We ran r2SCAN+rVV10 on orthorhombic lanthanum cobalt selenide La2CoSe (space group Cmcm) and found that its resistivity–mean free path product along the worst axis is 493 ×10⁻¹⁶ Ω m².